DFT results

- La2LuSn2 in Immm: PBEsol average volume per atom 30.3 Å^3/atom
- ZrHf7C2N2 in Pmm2: HSE06 (remark: doubtful: it includes the strain energy of another functional's geometry) ΔHf -1.05 eV per atom
- Cr3Zr4C2N5 in R3m: r2SCAN DOS near EF (about ±0.4 eV) 0.324 states/eV per atom, DOS spin polarization near EF 29.45 %, highest spin magnetic moment among all atomic sites 2.782 μ_B
- CuPt4Ni3 in P4/mmm, +3% uniaxial strain along [001]: LDA net magnetization 0.35 μB/atom